DFT-r2SCAN gives tetragonal PbSn3S8 (No. 89) (remark: doubtful: the cell and its end members may not have kept one structure) a formation energy referenced to the I4/mcm phases of PbS2 and SnS2 of 0.805 meV/atom.